Simulation summary

compound, space group, system, method, remark, result
wurtzite GaN, P63mc, "F on N's site next to a vacancy of Ga, charge +2, spin 3/2, about Cs symmetry, nucleus: F with 3 Ga at 2.09 to 2.14 Å, part of the defect, 3.56 Å from the atom with the most spin", HSE06, a state with opposed spins is lower; the ground state is unsure, net spin on the atom (in its Voronoi cell) 0.007 electrons; net p spin on the atom (in its PAW sphere) 0.003 electrons
diamond cubic Si, Fd-3m, "Re on Si's site, charge +1, spin 1, about Td symmetry, nucleus: Si with 4 Si at 2.35 to 2.37 Å, 3.88 Å from the atom with the most spin, mean of 12 alike", DD-PBE0 on HSE06 geometries, -, net spin on the atom (in its Voronoi cell) 0.026 electrons
α-quartz SiO2, P3_221, "O–Zr complex (O_{i}–Zr_{Si}), charge +2, spin 1, about C1 symmetry, nucleus: Zr with 5 O at 1.89 to 2.36 Å, part of the defect, 3.45 Å from the atom with the most spin", PBEsol on HSE06 geometries, -, net spin on the atom (in its Voronoi cell) 0.000 electrons
monoclinic HfO2, -, "Hf-site Y, charge +1, spin 1, about C1 symmetry, nucleus: Hf with 7 O at 2.04 to 2.22 Å, 2.14 Å from the atom with the most spin", HSE06, "a lower, rearranged state exists", net spin on the atom (in its Voronoi cell) -0.014 electrons; net s spin on the atom (in its PAW sphere) -0.001 electrons; net p spin on the atom (in its PAW sphere) -0.001 electrons; net d spin on the atom (in its PAW sphere) -0.014 electrons
4H-SiC, -, "Si-site Cr, 4H polytype, charge -1, spin 3/2, on the quasi-cubic site of Si, about Cs symmetry, nucleus: Cr with 4 C at 2.00 to 2.03 Å, part of the defect and with the most spin", DD-PBE0 on HSE06 geometries, -, net spin on the atom (in its Voronoi cell) 2.750 electrons
zinc-blende SiGe, F-43m, "C on Si's site next to a vacancy of Si, an ordered alloy, charge -1, spin 1/2, about Cs symmetry, nucleus: Si with 4 Ge at 2.39 to 2.50 Å, 4.29 Å from the atom with the most spin, mean of 2 alike", r2SCAN on HSE06 geometries, the ground state is unsure; may be spin-contaminated, net spin on the atom (in its Voronoi cell) -0.013 electrons
β-Si3N4, -, "Si-site Sn, charge -1, spin 1/2, about Cs symmetry, nucleus: Si with 4 N at 1.69 to 1.77 Å, 3.0 Å from the atom with the most spin, mean of 2 alike", HSE06, this charge is never the stable one, net spin on the atom (in its Voronoi cell) 0.005 electrons; net p spin on the atom (in its PAW sphere) 0.001 electrons; net d spin on the atom (in its PAW sphere) 0.001 electrons
cubic GaP, -, "vacant Ga site, charge -2, spin 1/2, about C3v symmetry, nucleus: Ga with 4 P at 2.36 to 2.37 Å, 4.5 Å from the atom with the most spin, mean of 3 alike", DD-PBE0 on HSE06 geometries, -, net spin on the atom (in its Voronoi cell) -0.001 electrons
zircon-type HfSiO4, -, "H–N complex (H_{i}–N_{O}), charge -1, spin 1/2, about C1 symmetry, nucleus: Hf with 8 O at 2.18 to 2.31 Å, with the most spin", PBEsol on HSE06 geometries, this charge is never the stable one; not a gapped ground state in this method, net spin on the atom (in its Voronoi cell) 0.379 electrons
anatase TiO2, I41/amd, "Fe on Ti's site, charge -1, spin 5/2, about D2d symmetry, nucleus: Ti with 6 O at 1.87 to 1.99 Å, 3.75 Å from the atom with the most spin, mean of 4 alike", DD-PBE0 on HSE06 geometries, -, net spin on the atom (in its Voronoi cell) 0.025 electrons